Relaxed structures from a DFT study of interstitial H near the interface of GeO2 on Ge(111)

They can include metastable forms and reference structures, such as a clean host or a free molecule. Learned potentials proposed many of the starting structures, and made any amorphous part.

A periodic cell (Ge119H5O64, charge -1), relaxed in r2SCAN:
188
Lattice="12.0419 0 0 -2.007 10.4286 0 0.332 0.7601 27.855" pbc="T T T"
Ge 4.205 0.179 0.804
Ge 6.195 3.66 0.785
Ge 2.102 3.59 0.931
Ge 0.003 7.13 0.948
Ge 4.12 7.201 0.852
Ge 11.928 0.28 1.001
Ge 10.095 3.724 1.137
Ge 8.137 0.219 1.209
Ge 8.182 7.248 1.173
Ge 0.032 9.53 1.488
Ge 4.166 2.503 1.625
Ge 2.103 5.995 1.579
Ge 6.107 6.006 1.605
Ge 0.075 2.559 1.837
Ge 4.089 9.441 1.804
Ge 8.089 2.559 1.871
Ge 10.12 6.018 1.954
Ge 8.092 9.498 2.047
Ge 4.149 2.525 4.12
Ge 2.104 6.006 4.082
Ge 6.127 6.001 4.112
Ge 0.093 9.519 4.059
Ge 4.112 9.484 4.243
Ge 0.11 2.556 4.272
Ge 8.111 2.575 4.303
Ge 10.151 6.021 4.364
Ge 8.132 9.496 4.436
Ge 4.104 4.852 4.942
Ge 2.131 1.379 4.992
Ge 2.07 8.321 4.965
Ge 6.106 1.377 5.054
Ge 10.129 1.422 5.107
Ge 0.143 4.87 5.074
Ge 8.098 4.894 5.083
Ge 6.089 8.287 5.066
Ge 10.182 8.359 5.111
Ge 4.111 4.853 7.417
Ge 2.135 1.388 7.474
Ge 6.124 1.397 7.5
Ge 10.142 1.423 7.539
Ge 0.146 4.87 7.522
Ge 8.13 4.892 7.523
Ge 2.098 8.329 7.453
Ge 6.105 8.309 7.515
Ge 10.17 8.36 7.574
Ge 0.109 0.269 8.338
Ge 2.135 3.701 8.341
Ge 6.11 3.733 8.281
Ge 10.151 3.745 8.334
Ge 4.089 7.142 8.302
Ge 2.117 10.645 8.294
Ge 6.121 10.648 8.292
Ge 0.125 7.176 8.363
Ge 8.117 7.196 8.365
Ge 6.116 3.744 10.722
Ge 2.135 10.66 10.744
Ge 6.134 10.657 10.738
Ge 12.165 0.299 10.792
Ge 2.148 3.701 10.822
Ge 10.168 3.738 10.788
Ge 4.111 7.133 10.772
Ge 0.133 7.195 10.814
Ge 8.104 7.195 10.835
Ge 8.111 2.57 11.48
Ge 4.13 9.455 11.522
Ge 4.18 2.544 11.599
Ge 10.137 6.062 11.606
Ge 0.11 9.534 11.553
Ge 8.144 9.535 11.592
Ge 0.115 2.606 11.69
Ge 2.116 6.014 11.693
Ge 6.086 6 11.709
Ge 8.17 2.575 13.897
Ge 4.146 2.418 14.043
Ge 4.18 9.427 13.959
Ge 8.166 9.55 14.05
Ge 0.134 9.716 13.968
Ge 10.103 6.096 14.053
Ge 0.298 2.557 14.175
Ge 6.053 5.925 14.24
Ge 2.097 6.054 14.194
Ge 6.245 1.289 14.724
Ge 10.164 1.491 14.709
Ge 10.226 8.453 14.745
Ge 8.15 4.83 14.803
Ge 6.191 8.309 14.826
Ge 2.065 8.471 14.757
Ge 0.019 4.934 14.89
Ge 3.978 4.657 15.027
Ge 2.269 1.405 15.233
H 8.368 4.685 16.308
O 6.445 0.614 16.402
O 9.49 1.659 16.378
O 1.854 8.84 16.523
O 6.424 8.405 16.626
O 10.342 8.483 16.563
O 0.148 0.973 16.707
O 3.705 4.241 16.776
H 0.456 1.757 17.194
O 3.987 7.198 17.193
Ge 0.164 5.297 17.347
O 6.443 3.023 17.645
O 6.315 5.716 17.581
Ge 10.25 9.86 17.602
Ge 5.634 7.317 17.732
Ge 2.435 7.778 17.77
Ge 6.764 1.331 17.944
O 0.995 3.786 17.887
O 1.435 6.38 17.908
Ge 9.874 1.149 17.989
Ge 2.734 3.746 18.131
O 10.827 5.811 18.32
O 8.649 10.024 18.311
O 2.965 2.043 18.521
Ge 6.766 4.404 18.634
O 8.294 1.052 18.729
O 10.836 2.433 18.721
O -0.402 9.882 18.655
O 8.469 4.467 18.978
O 5.632 0.751 19.115
O 8.568 7.329 19.3
Ge 9.481 5.823 19.408
O 5.753 7.798 19.401
O 2.63 8.452 19.36
O 3.254 4.705 19.519
Ge 2.209 0.848 19.557
Ge 2.947 9.978 20.138
O 5.994 4.244 20.196
Ge 11.52 2.448 20.327
Ge 7.259 7.934 20.304
O 0.862 1.404 20.504
O 7.317 9.632 20.597
O 1.422 10.672 20.635
O 0.066 4.019 20.782
Ge 4.38 4.475 20.819
O 9.905 5.714 21.09
O 10.205 1.919 21.354
O 3.922 9.735 21.558
O 0.477 6.644 21.662
O 7.151 6.918 21.738
O 3.935 3.118 21.837
Ge -0.62 5.258 21.824
O 4.438 5.895 21.835
Ge 7.693 10.753 21.856
O 0.09 9.413 22.609
O 9.121 10.066 22.61
Ge 5.787 6.523 22.757
O 6.262 10.896 22.831
Ge 0.778 7.826 22.896
Ge 3.86 9.011 23.143
H 11.22 4.8 23.247
O 2.475 7.944 23.23
O 2.049 1.752 23.389
Ge 3.377 2.888 23.466
O 5.228 7.991 23.513
H 6.493 11.069 23.756
O 6.265 5.328 23.983
Ge 0.001 10.53 23.952
O 2.781 4.382 24.164
O -0.134 7.326 24.309
Ge 9.13 9.766 24.309
O 3.964 10.196 24.433
O 4.632 2.295 24.544
O 8.75 8.086 24.485
O -1.382 10.244 24.954
O 7.925 10.797 25.041
O 1.268 10.232 25.12
Ge 4.766 0.697 25.28
O 9.953 3.064 25.732
Ge 6.15 5.424 25.739
Ge 2.92 4.997 25.793
O 9.238 5.739 25.831
Ge 0.419 6.702 25.822
O 2.154 6.563 25.896
O -0.131 5.049 25.955
Ge 8.482 7.291 26
O 6.774 6.989 26.221
O 4.511 5.462 26.296
Ge 10.101 1.453 26.397
Ge 10.326 4.565 26.574
O 6.855 4.243 26.848
O 5.141 0.881 26.957
O 2.353 3.905 27.028
O -0.125 7.777 27.066
O 11.656 1.325 27.183
H 4.437 8.127 27.191
O 8.672 1.013 27.29
O 8.917 8.359 27.297

A periodic cell (Ge119H5O64, charge +1), relaxed in r2SCAN:
188
Lattice="12.0419 0 0 -2.007 10.4286 0 0.332 0.7601 27.855" pbc="T T T"
Ge 4.213 0.205 0.792
Ge 6.192 3.676 0.808
Ge 2.094 3.618 0.945
Ge 4.113 7.219 0.852
Ge 11.93 0.296 0.978
Ge -0.011 7.152 0.956
Ge 10.104 3.75 1.123
Ge 8.147 0.235 1.169
Ge 8.178 7.27 1.183
Ge 0.034 9.554 1.471
Ge 4.159 2.522 1.626
Ge 2.095 6.021 1.58
Ge 6.102 6.027 1.6
Ge 0.07 2.572 1.829
Ge 8.101 2.572 1.849
Ge 4.096 9.465 1.785
Ge 10.109 6.032 1.963
Ge 8.092 9.523 2.032
Ge 0.086 9.532 4.044
Ge 4.139 2.536 4.118
Ge 2.094 6.024 4.08
Ge 6.114 6.016 4.104
Ge 4.109 9.503 4.226
Ge 0.1 2.56 4.263
Ge 8.107 2.584 4.284
Ge 10.131 6.023 4.374
Ge 8.123 9.511 4.42
Ge 4.096 4.865 4.93
Ge 2.121 1.387 4.983
Ge 6.103 1.393 5.041
Ge 2.066 8.341 4.95
Ge 6.082 8.302 5.048
Ge 10.117 1.431 5.092
Ge 0.134 4.875 5.056
Ge 8.069 4.897 5.089
Ge 10.17 8.369 5.086
Ge 4.101 4.865 7.403
Ge 2.088 8.343 7.44
Ge 2.123 1.39 7.464
Ge 6.12 1.407 7.491
Ge 10.122 1.428 7.521
Ge 0.134 4.866 7.5
Ge 8.082 4.896 7.539
Ge 6.09 8.323 7.496
Ge 10.15 8.36 7.546
Ge 4.122 0.234 8.279
Ge 12.129 0.267 8.305
Ge 2.136 3.704 8.315
Ge 6.06 3.722 8.32
Ge 10.123 3.756 8.285
Ge 0.109 7.173 8.314
Ge 4.077 7.157 8.284
Ge 6.111 10.651 8.29
Ge 8.095 7.212 8.353
Ge 10.122 3.766 10.721
Ge 2.148 10.667 10.732
Ge 6.131 10.655 10.742
Ge 2.162 3.715 10.795
Ge 6.054 3.718 10.786
Ge 4.102 7.148 10.754
Ge 0.109 7.167 10.756
Ge 8.072 7.214 10.829
Ge 10.122 10.71 10.755
Ge 0.11 9.518 11.42
Ge 0.094 2.629 11.522
Ge 8.098 2.574 11.45
Ge 4.13 9.461 11.538
Ge 10.101 6.073 11.57
Ge 8.129 9.542 11.65
Ge 4.106 2.496 11.728
Ge 2.105 6.031 11.657
Ge 6.059 6.006 11.7
Ge 0.114 9.491 13.811
Ge 8.112 2.612 13.856
Ge 0.099 2.654 13.963
Ge 10.037 6.076 14.015
Ge 4.19 9.435 13.985
Ge 8.153 9.561 14.145
Ge 6.036 5.946 14.219
Ge 2.089 6.079 14.154
Ge 4.103 2.407 14.274
Ge 10.105 1.542 14.685
Ge 1.931 1.277 14.778
Ge 6.281 1.288 14.773
Ge 8.102 4.83 14.823
Ge -0.002 4.985 14.809
Ge 10.218 8.395 14.761
Ge 2.095 8.478 14.782
Ge 6.182 8.303 14.908
Ge 3.955 4.722 15.048
O 7.002 0.753 16.344
H 8.307 4.683 16.328
O 1.25 0.998 16.433
O 10.06 2.143 16.387
O -1.316 8.477 16.511
O 1.904 8.921 16.535
O 6.493 8.287 16.691
O 3.666 4.335 16.794
Ge 0.103 5.477 17.245
O 4.007 7.246 17.224
Ge -1.259 10.011 17.348
O 6.234 5.589 17.667
O 1.454 6.427 17.791
Ge 5.649 7.239 17.802
Ge 2.459 7.838 17.79
O 9.106 10.276 17.839
Ge 10.255 1.361 17.915
O 1.039 3.948 17.881
Ge 7.076 1.267 17.994
O 6.333 2.848 18.006
H 0.401 3.197 18.17
Ge 2.836 3.849 18.21
O 10.836 5.791 18.343
O 3.024 2.155 18.537
O 8.693 1.243 18.671
O -0.16 9.932 18.709
O 11.342 2.461 18.809
Ge 6.768 4.346 18.773
O 4.155 10.516 18.865
O 8.5 4.39 18.968
O 8.536 7.222 19.302
Ge 9.488 5.76 19.438
O 2.502 8.39 19.432
O 5.766 7.743 19.463
Ge 2.445 0.886 19.613
O 3.322 4.839 19.561
Ge 3.171 9.852 20.121
Ge 7.29 7.914 20.327
O 6.039 4.355 20.359
O 7.571 9.626 20.405
Ge 11.801 2.412 20.537
O 1.827 10.881 20.558
O 1.161 1.397 20.674
Ge 4.4 4.591 20.927
O 0.269 4.01 20.965
O 9.973 5.588 21.088
O 10.357 1.861 21.309
O 4.112 9.569 21.541
O 0.487 6.71 21.667
O 7.19 7.047 21.843
Ge 7.825 10.676 21.767
O 3.864 3.222 21.866
Ge -0.542 5.289 21.893
O 4.467 6.019 21.913
O 0.243 9.519 22.554
O 9.21 9.991 22.582
O 6.358 10.813 22.68
Ge 5.831 6.597 22.859
Ge 0.83 7.898 22.895
Ge 3.914 9.026 23.194
H 11.257 4.883 23.322
O 2.524 7.969 23.255
O 2.026 1.811 23.443
Ge 3.34 2.962 23.511
H 6.556 11.062 23.598
O 5.258 8.022 23.677
O 6.302 5.352 24.023
Ge 0.039 10.569 23.952
O 2.74 4.46 24.185
O -0.111 7.443 24.3
Ge 9.159 9.763 24.301
O 3.985 10.332 24.356
O 8.708 8.106 24.506
O 4.617 2.381 24.564
O -1.337 10.198 24.933
O 7.982 10.877 24.95
O 1.304 10.282 25.124
Ge 4.787 0.773 25.275
O 9.971 3.099 25.728
Ge 2.896 5.064 25.819
Ge 6.145 5.438 25.78
O 9.21 5.755 25.846
Ge 0.409 6.774 25.814
O -0.147 5.118 25.883
O 2.143 6.636 25.925
Ge 8.465 7.311 26.026
O 4.499 5.492 26.312
O 6.763 7.001 26.276
Ge 10.126 1.476 26.36
Ge 10.341 4.604 26.558
O 6.836 4.242 26.873
O 5.175 0.923 26.952
O 2.316 3.964 27.04
O -0.166 7.801 27.082
O 11.678 1.32 27.153
H 4.429 8.14 27.191
O 8.706 0.999 27.251
O 8.916 8.386 27.31

A periodic cell (Ge119H5O64, charge +1), relaxed in r2SCAN:
188
Lattice="12.0419 0 0 -2.007 10.4286 0 0.332 0.7601 27.855" pbc="T T T"
Ge 4.23 0.205 0.794
Ge 6.208 3.685 0.816
Ge 2.113 3.623 0.941
Ge 4.127 7.224 0.863
Ge 11.934 0.301 0.984
Ge 0.003 7.154 0.979
Ge 10.119 3.753 1.136
Ge 8.155 0.237 1.177
Ge 8.195 7.278 1.209
Ge 0.044 9.559 1.474
Ge 4.174 2.524 1.626
Ge 2.11 6.023 1.589
Ge 6.116 6.033 1.61
Ge 0.088 2.576 1.83
Ge 4.107 9.467 1.801
Ge 8.114 2.575 1.856
Ge 10.123 6.033 1.983
Ge 8.1 9.531 2.05
Ge 0.093 9.532 4.05
Ge 4.146 2.533 4.12
Ge 2.103 6.021 4.087
Ge 6.121 6.013 4.113
Ge 4.117 9.499 4.241
Ge 0.112 2.561 4.265
Ge 8.115 2.582 4.292
Ge 10.138 6.02 4.389
Ge 8.129 9.512 4.437
Ge 4.101 4.86 4.937
Ge 2.129 1.386 4.991
Ge 6.11 1.391 5.046
Ge 2.07 8.337 4.958
Ge 10.129 1.434 5.1
Ge 0.143 4.873 5.064
Ge 8.075 4.895 5.097
Ge 6.09 8.295 5.063
Ge 10.177 8.367 5.096
Ge 4.098 4.858 7.41
Ge 2.089 8.333 7.448
Ge 2.124 1.386 7.472
Ge 6.12 1.4 7.494
Ge 10.13 1.426 7.529
Ge 0.138 4.862 7.506
Ge 8.084 4.89 7.545
Ge 6.095 8.308 7.512
Ge 10.155 8.352 7.556
Ge 12.133 0.258 8.313
Ge 2.133 3.699 8.329
Ge 6.06 3.717 8.318
Ge 10.126 3.756 8.29
Ge 4.075 7.146 8.297
Ge 0.111 7.165 8.331
Ge 6.115 10.642 8.28
Ge 2.114 10.653 8.281
Ge 8.105 7.202 8.373
Ge 10.124 3.768 10.726
Ge 6.129 10.64 10.726
Ge 2.143 10.654 10.732
Ge 2.151 3.713 10.81
Ge 6.043 3.714 10.778
Ge 4.089 7.132 10.769
Ge 0.113 7.151 10.776
Ge 10.126 10.694 10.763
Ge 8.085 7.19 10.854
Ge 8.094 2.563 11.407
Ge 0.111 9.501 11.439
Ge 0.08 2.61 11.526
Ge 4.13 9.452 11.528
Ge 10.117 6.058 11.627
Ge 8.122 9.531 11.643
Ge 4.099 2.485 11.712
Ge 2.097 6.02 11.707
Ge 6.057 5.998 11.705
Ge 8.056 2.595 13.808
Ge 0.112 9.478 13.833
Ge 0.096 2.652 13.969
Ge 4.173 9.42 13.968
Ge 10.089 6.038 14.09
Ge 8.129 9.501 14.144
Ge 4.081 2.421 14.241
Ge 6.008 5.93 14.222
Ge 2.048 6.062 14.214
Ge 10.072 1.497 14.556
Ge 1.929 1.274 14.762
Ge 6.23 1.273 14.758
Ge 8.092 4.821 14.786
Ge 10.215 8.386 14.79
Ge 2.095 8.479 14.812
Ge 6.143 8.281 14.927
Ge 0.009 4.902 14.964
Ge 3.939 4.719 15.059
O 6.992 0.854 16.341
H 8.269 4.585 16.299
O 1.279 1.062 16.432
O 9.9 2.143 16.437
H 9.334 2.935 16.48
O 10.662 8.555 16.533
O 2.085 9.051 16.533
O 6.43 8.286 16.706
O 3.726 4.28 16.776
O 3.982 7.157 17.307
Ge -1.291 10.098 17.335
Ge 0.226 5.25 17.411
O 1.284 6.636 17.399
O 6.262 5.588 17.695
O 9.039 10.388 17.724
Ge 5.633 7.22 17.844
Ge 2.44 7.854 17.77
Ge 6.929 1.243 18.023
Ge 10.149 1.383 18.096
O 6.244 2.843 18.115
Ge 2.925 3.841 18.245
O 1.191 4.019 18.235
O 10.881 5.788 18.336
O 3.212 2.143 18.542
O 8.549 1.194 18.71
O -0.221 9.993 18.705
O 11.104 2.612 18.845
Ge 6.794 4.346 18.803
O 8.543 4.342 18.825
O 4.016 10.434 18.805
O 8.533 7.149 19.272
Ge 9.517 5.7 19.395
O 2.418 8.324 19.441
O 3.588 4.847 19.524
O 5.808 7.784 19.483
Ge 2.455 0.946 19.572
Ge 3.083 9.794 20.129
Ge 7.355 7.928 20.313
O 7.74 9.631 20.35
O 6.219 4.422 20.448
Ge 11.794 2.532 20.475
O 1.158 1.524 20.57
O 1.756 10.827 20.583
Ge 4.544 4.604 20.96
O 0.259 4.071 21.071
O 9.9 5.51 21.07
O 10.428 1.868 21.338
O 4.077 9.544 21.52
O 0.365 6.77 21.688
Ge 7.919 10.673 21.743
O 3.983 3.235 21.888
Ge -0.628 5.325 21.938
O 4.546 6.04 21.935
O 7.239 7.167 21.884
O 0.222 9.553 22.595
O 9.271 9.979 22.6
O 6.413 10.735 22.603
Ge 5.887 6.658 22.881
Ge 0.785 7.926 22.918
O 2.491 7.966 23.24
Ge 3.885 9.021 23.184
O 2.078 1.846 23.424
H 11.134 4.973 23.374
Ge 3.395 2.99 23.515
H 6.557 11.014 23.52
O 5.234 8.044 23.707
O 6.379 5.415 24.043
Ge 0.047 10.618 23.978
O 2.787 4.49 24.179
O -0.122 7.471 24.346
Ge 9.182 9.791 24.32
O 3.963 10.356 24.313
O 8.747 8.131 24.54
O 4.64 2.415 24.612
O 7.98 10.893 24.947
O -1.333 10.277 24.966
O 1.305 10.322 25.157
Ge 4.802 0.791 25.285
O 9.961 3.113 25.743
Ge 2.931 5.087 25.815
Ge 6.181 5.476 25.795
Ge 0.422 6.775 25.835
O -0.128 5.116 25.901
O 9.235 5.778 25.872
O 2.157 6.649 25.933
Ge 8.5 7.338 26.057
O 4.529 5.535 26.308
O 6.798 7.031 26.319
Ge 10.119 1.486 26.362
Ge 10.355 4.612 26.573
O 6.854 4.263 26.883
O 5.215 0.901 26.962
O 2.357 3.979 27.034
O -0.156 7.79 27.11
O 11.666 1.343 27.17
H 4.441 8.149 27.203
O 8.706 0.995 27.259
O 8.949 8.409 27.345

A periodic cell (Ge119H5O64, charge -1), relaxed in r2SCAN:
188
Lattice="12.0419 0 0 -2.007 10.4286 0 0.332 0.7601 27.855" pbc="T T T"
Ge 4.196 0.218 0.784
Ge 6.183 3.697 0.826
Ge 2.089 3.631 0.944
Ge 4.1 7.232 0.869
Ge 11.911 0.316 0.978
Ge -0.025 7.165 0.955
Ge 10.084 3.769 1.148
Ge 8.136 0.244 1.168
Ge 8.168 7.295 1.215
Ge 0.016 9.569 1.479
Ge 4.148 2.534 1.64
Ge 2.078 6.034 1.59
Ge 6.091 6.046 1.626
Ge 0.058 2.592 1.836
Ge 4.078 9.483 1.796
Ge 8.085 2.581 1.869
Ge 10.098 6.052 1.988
Ge 8.079 9.55 2.06
Ge 4.118 2.548 4.135
Ge 2.069 6.04 4.092
Ge 6.095 6.03 4.13
Ge 0.063 9.549 4.059
Ge 4.088 9.518 4.243
Ge 0.083 2.582 4.276
Ge 8.086 2.594 4.308
Ge 10.111 6.043 4.4
Ge 8.104 9.534 4.449
Ge 4.068 4.88 4.947
Ge 2.097 1.403 5.01
Ge 2.04 8.357 4.972
Ge 6.079 1.406 5.069
Ge 10.104 1.455 5.126
Ge 0.113 4.895 5.088
Ge 8.05 4.91 5.119
Ge 6.062 8.316 5.076
Ge 10.15 8.388 5.119
Ge 4.059 4.882 7.419
Ge 2.088 1.409 7.496
Ge 6.088 1.42 7.52
Ge 0.106 4.892 7.536
Ge 6.067 8.334 7.526
Ge 2.055 8.361 7.466
Ge 10.106 1.453 7.557
Ge 8.057 4.91 7.574
Ge 10.126 8.38 7.581
Ge 4.083 0.25 8.313
Ge 8.099 0.239 8.305
Ge 6.017 3.743 8.336
Ge 10.101 3.781 8.34
Ge 4.043 7.171 8.309
Ge 12.103 0.281 8.363
Ge 2.1 3.723 8.358
Ge 0.08 7.198 8.372
Ge 8.076 7.227 8.398
Ge 6.117 10.67 10.749
Ge 2.11 3.731 10.842
Ge 5.989 3.74 10.794
Ge 10.096 3.791 10.783
Ge 0.076 7.194 10.824
Ge 4.055 7.162 10.777
Ge 2.099 10.681 10.767
Ge 10.084 10.716 10.819
Ge 8.06 7.236 10.877
Ge 8.037 2.599 11.42
Ge 0.073 9.542 11.527
Ge 4.108 9.487 11.522
Ge 0.058 2.629 11.604
Ge 2.065 6.046 11.726
Ge 6.029 6.034 11.703
Ge 10.08 6.092 11.673
Ge 8.086 9.554 11.735
Ge 4.051 2.505 11.768
Ge 8.017 2.644 13.806
Ge 0.072 9.512 13.935
Ge 4.161 9.464 13.95
Ge 0.064 2.652 14.052
Ge 10.035 6.101 14.138
Ge 6.004 5.988 14.204
Ge 2.022 6.083 14.23
Ge 4.008 2.412 14.313
Ge 8.118 9.621 14.254
Ge 9.997 1.619 14.681
Ge 6.199 1.315 14.76
Ge 8.051 4.848 14.801
Ge 2.107 8.499 14.8
Ge 6.131 8.335 14.929
Ge 10.175 8.437 14.911
Ge 1.844 1.263 14.984
Ge 3.947 4.752 15.018
Ge -0.034 4.938 14.965
O 6.885 0.793 16.333
O 9.678 2.369 16.287
H 8.167 4.661 16.305
O 2.257 9.079 16.495
O 1.199 1.032 16.606
O -1.349 8.517 16.608
O 6.354 8.282 16.715
O 3.836 4.372 16.756
O 8.844 10.451 17.073
Ge 0.236 5.312 17.394
O 1.208 6.762 17.426
O 3.935 7.09 17.378
Ge -1.4 10.001 17.602
Ge 10.119 1.447 17.709
O 6.311 5.601 17.721
Ge 2.431 7.917 17.794
Ge 5.593 7.197 17.855
Ge 7.012 1.259 17.998
O 6.296 2.852 18.096
O 1.267 4.066 18.118
Ge 2.998 3.927 18.204
O 10.933 5.753 18.422
O 0.343 9.993 18.39
O 3.408 2.277 18.539
O 8.634 1.235 18.627
O 11.198 2.496 18.611
Ge 6.831 4.338 18.811
O 8.567 4.339 18.945
O 4.167 10.44 18.86
H 10.08 9.776 19.007
O 8.593 7.15 19.32
Ge 2.667 0.929 19.39
O 3.571 4.954 19.524
Ge 9.557 5.691 19.455
O 5.812 7.73 19.505
O 2.527 8.336 19.482
Ge 3.173 9.828 20.139
Ge 11.905 2.45 20.202
O 1.272 1.447 20.324
Ge 7.365 7.918 20.298
O 7.71 9.623 20.282
O 6.202 4.422 20.447
O 1.899 10.926 20.575
O 0.339 4.009 20.826
Ge 4.533 4.643 20.935
O 10.001 5.531 21.128
O 10.596 1.867 21.217
O 4.125 9.513 21.561
Ge 7.957 10.726 21.604
O 0.532 6.653 21.676
Ge -0.473 5.191 21.836
O 3.949 3.276 21.86
O 7.262 7.175 21.887
O 4.555 6.037 21.981
O 0.256 9.468 22.536
O 9.229 9.95 22.534
O 6.465 10.896 22.487
Ge 5.918 6.664 22.88
Ge 0.84 7.85 22.892
Ge 3.913 9.003 23.21
O 2.07 1.79 23.338
H 11.395 4.749 23.268
O 2.521 7.951 23.326
H 8.64 0.796 23.381
Ge 3.36 2.964 23.46
O 5.275 8.042 23.739
Ge 0.043 10.562 23.89
O 6.427 5.428 24.053
O 2.713 4.429 24.181
Ge 9.143 9.805 24.248
O -0.114 7.409 24.303
O 3.973 10.338 24.351
O 8.675 8.162 24.539
O 4.607 2.395 24.566
O -1.346 10.238 24.877
O 7.986 10.945 24.901
O 1.28 10.303 25.107
Ge 4.769 0.779 25.257
O 9.911 3.129 25.768
Ge 2.909 5.047 25.8
Ge 6.176 5.48 25.792
Ge 0.406 6.757 25.818
O -0.15 5.103 25.938
O 9.228 5.819 25.875
O 2.138 6.609 25.95
Ge 8.467 7.37 26.059
Ge 10.11 1.491 26.346
O 4.513 5.507 26.264
O 6.775 7.032 26.353
Ge 10.316 4.63 26.588
O 5.149 0.923 26.943
O 6.843 4.274 26.895
O 2.357 3.953 27.043
O -0.166 7.8 27.079
O 11.659 1.344 27.152
H 4.419 8.145 27.207
O 8.71 0.971 27.251
O 8.921 8.434 27.351

A periodic cell (Ge119H5O64, charge -1), relaxed in r2SCAN:
188
Lattice="12.0419 0 0 -2.007 10.4286 0 0.332 0.7601 27.855" pbc="T T T"
Ge 4.19 0.164 0.817
Ge 6.187 3.65 0.786
Ge 2.1 3.575 0.906
Ge 4.101 7.18 0.853
Ge 11.906 0.241 0.985
Ge -0.012 7.1 0.983
Ge 10.092 3.693 1.104
Ge 8.123 0.195 1.175
Ge 8.182 7.225 1.183
Ge 0.015 9.5 1.488
Ge 4.155 2.485 1.622
Ge 2.092 5.965 1.587
Ge 6.096 5.99 1.593
Ge 0.07 2.524 1.802
Ge 8.083 2.531 1.845
Ge 4.077 9.418 1.8
Ge 10.101 5.965 1.962
Ge 8.066 9.471 2.041
Ge 0.07 9.454 4.05
Ge 4.127 2.472 4.114
Ge 2.08 5.944 4.086
Ge 6.098 5.95 4.095
Ge 0.091 2.486 4.242
Ge 4.092 9.429 4.239
Ge 8.086 2.512 4.278
Ge 10.111 5.931 4.363
Ge 8.101 9.434 4.426
Ge 4.086 4.796 4.937
Ge 2.109 1.311 4.975
Ge 6.084 1.32 5.046
Ge 2.049 8.259 4.961
Ge 10.101 1.359 5.083
Ge 0.113 4.79 5.059
Ge 8.043 4.82 5.084
Ge 6.061 8.223 5.067
Ge 10.151 8.271 5.069
Ge 2.104 1.29 7.449
Ge 4.084 4.779 7.407
Ge 6.093 1.316 7.496
Ge 10.099 1.33 7.511
Ge 0.102 4.755 7.503
Ge 8.047 4.796 7.526
Ge 2.069 8.239 7.451
Ge 6.066 8.221 7.517
Ge 10.131 8.228 7.516
Ge 10.102 10.557 8.24
Ge 2.119 3.606 8.298
Ge 6.034 3.627 8.338
Ge 10.074 3.655 8.292
Ge 0.091 7.058 8.32
Ge 4.052 7.058 8.327
Ge 2.089 10.56 8.283
Ge 6.086 10.556 8.291
Ge 8.076 7.1 8.361
Ge 10.056 3.637 10.729
Ge 6.098 10.541 10.743
Ge 10.099 10.53 10.662
Ge 2.111 10.552 10.736
Ge 2.125 3.598 10.764
Ge 6.013 3.612 10.805
Ge 0.099 7.021 10.763
Ge 4.062 7.028 10.809
Ge 8.06 7.07 10.835
Ge 0.053 2.438 11.343
Ge 0.078 9.373 11.409
Ge 8.027 2.44 11.509
Ge 10.095 5.942 11.61
Ge 4.098 9.363 11.561
Ge 8.107 9.406 11.61
Ge 4.058 2.384 11.721
Ge 2.072 5.879 11.727
Ge 6.04 5.897 11.743
Ge 0.065 2.445 13.712
Ge 0.108 9.325 13.799
Ge 8.027 2.425 13.937
Ge 4.144 9.318 14.008
Ge 10.09 5.886 14.062
Ge 8.163 9.397 14.091
Ge 4.039 2.313 14.253
Ge 6.04 5.828 14.273
Ge 2.01 5.854 14.253
Ge 10.103 1.376 14.575
Ge 1.877 1.145 14.656
Ge -0.027 4.616 14.788
Ge 8.115 4.688 14.823
Ge 10.219 8.238 14.781
Ge 2.064 8.272 14.763
Ge 6.135 1.148 14.917
Ge 6.164 8.221 14.87
Ge 3.969 4.615 15.096
O 10.05 2.04 16.233
H -0.17 4.131 16.218
O 1.159 0.98 16.294
H 8.377 4.59 16.315
O 1.87 8.865 16.438
O 10.572 8.498 16.531
O 6.393 0.691 16.641
O 6.387 8.462 16.643
O 3.898 4.257 16.831
O 3.973 7.207 17.234
Ge -1.314 10.054 17.314
O 6.397 5.823 17.549
O 6.709 3.192 17.631
Ge 0.387 6.155 17.677
Ge 10.219 1.446 17.85
Ge 5.623 7.369 17.78
Ge 2.6 8.141 17.868
O 9.12 10.384 17.935
O 1.214 4.475 18.024
Ge 6.971 1.526 18.066
Ge 2.836 3.998 18.21
O 8.622 1.152 18.47
O 3.023 2.266 18.519
Ge 6.965 4.585 18.637
O -0.117 10.012 18.585
O 11.094 2.687 18.711
O 1.524 7.165 18.756
O 3.395 9.365 18.802
O 8.68 4.698 18.876
O 11.159 6.084 18.973
Ge 2.358 1.001 19.518
O 3.576 4.882 19.542
O 8.657 7.461 19.471
O 5.8 7.77 19.465
O 6.155 1.355 19.606
Ge 9.605 5.983 19.637
O 6.28 4.484 20.25
Ge 3.247 10.404 20.177
Ge 11.695 2.574 20.346
Ge 7.289 8.07 20.35
O 7.364 9.803 20.399
O 0.99 1.458 20.49
O 1.619 10.864 20.587
Ge 4.645 4.623 20.86
O 0.225 4.064 21.01
O 10.327 2.002 21.287
O 9.835 5.612 21.337
O 4.001 9.681 21.565
O 0.435 6.74 21.735
Ge 7.732 10.857 21.726
O 4.213 3.253 21.881
O 4.581 6.032 21.888
O 7.209 7.254 21.904
Ge -0.594 5.305 21.955
O 9.068 10.027 22.514
O 0.152 9.538 22.575
O 6.298 11.02 22.697
Ge 5.861 6.7 22.859
Ge 0.777 7.937 22.925
Ge 3.857 9.093 23.193
O 2.185 1.893 23.279
O 2.468 8.041 23.31
Ge 3.499 3.033 23.449
H 11.342 4.883 23.401
H 8.535 0.763 23.622
O 5.198 8.087 23.683
Ge 0.036 10.691 23.882
O 6.352 5.449 24.026
O 2.85 4.512 24.141
Ge 9.138 9.831 24.223
O -0.125 7.498 24.372
O 3.944 10.366 24.395
O 8.862 8.143 24.511
O 4.654 2.453 24.647
O -1.41 10.477 24.809
O 7.906 10.817 24.982
O 1.235 10.397 25.128
Ge 4.755 0.819 25.3
O 9.974 3.071 25.717
Ge 2.964 5.075 25.789
Ge 6.191 5.503 25.773
O 9.24 5.76 25.84
Ge 0.426 6.754 25.826
O -0.12 5.093 25.923
O 2.159 6.618 25.939
Ge 8.543 7.344 26.009
O 4.545 5.554 26.319
O 6.834 7.056 26.272
Ge 10.096 1.445 26.359
Ge 10.346 4.58 26.541
O 6.861 4.277 26.855
O 5.149 0.892 26.984
O 2.393 3.943 26.994
O -0.147 7.765 27.111
O 11.636 1.276 27.17
H 4.411 8.114 27.194
O 8.668 1.002 27.259
O 8.976 8.375 27.336
